Simulation summary

Q: What does r2SCAN+rVV10 give for trigonal SbSiTe4 (space group P-3) (remark: the magnetic order is undecided)?
A: The magnetization M is 0.05 μ_B/atom.

Task: estimate the r2SCAN+rVV10 result for monoclinic Si2Se3 (space group Cm).
Answer: ρ 3.17 g/cm^3, E_hull (compound itself excluded from the hull) 32 meV per atom and cohesive energy of the solid 3.97 eV/atom